{"formula": "Si(001)-(2×1), bare except at the reaction site", "case": "reaction PHC(CH3)3* → PH* + H* + CH2C(CH3)2(g) (β-hydride elimination; the group's β H atom goes to a surface Si atom that is three or more bonds from its site) at the two atoms of one dimer (Si-PHC(CH3)3 and Si-H), 2.36 nm² surface cell", "xc": "r2SCAN+rVV10", "remark": "the surface rearranged as it relaxed", "ΔE_ZPE of activation [eV]": -0.15, "difference in zero-point energy between the separated products and the reactant state (products minus reactant) [eV]": -0.17}
{"formula": "amorphous SiO₂ with a surface OH density of 4.1 nm⁻²", "case": "etch step (*O)SiF3 + H2O(g) + H2O(g) → *OH + H2O(g) + SiF3(OH)(g) (H2O breaking the last Si-O back bond, with a second H2O as the proton's relay; once the site has reacted with 2 HF), surface Si with pre-reaction bonds to F of 1.56, 1.57 and 1.57 Å and to O of 1.60 Å, of which the 1.60 Å one breaks, lateral cell area 1.45 nm²", "xc": "r2SCAN+rVV10", "remark": "one patch of a glass that a learned potential made; one site of one small amorphous model; the surface is metastable, as it has a lower form", "ZPE correction to Ea (adsorbed state → TS) [eV]": -0.09, "zero-point energy difference, transition state minus isolated reactants [eV]": 0.18, "ZPVE correction to ΔE_coads of the two molecules in the pre-reaction state [eV]": 0.26, "zero-point energy correction to the reaction energy from separated reactants to separated products [eV]": 0.05}
{"formula": "Si0.5Ge0.5(100)-(2×1), with one Cl on each dimer atom", "case": "etch step (*Si)GeCl3 + HCl(g) → *SiH + GeCl4(g) (HCl breaking the last Ge-Si back bond; once the site has reacted with 2 Cl2), at a site where one Ge atom starts bonded to Cl at 2.17, Cl at 2.17, Cl at 2.17, Si at 2.52 Å, 1.22 nm² cell", "xc": "r2SCAN+rVV10", "remark": "includes the strain of a crowded layer; one random arrangement of the alloy; the saddle covers only a later part of the step", "ΔZPE of activation from the adsorbed state [eV]": -0.06, "zero-point contribution to the energy of the transition state above the separated reactants [eV]": -0.03}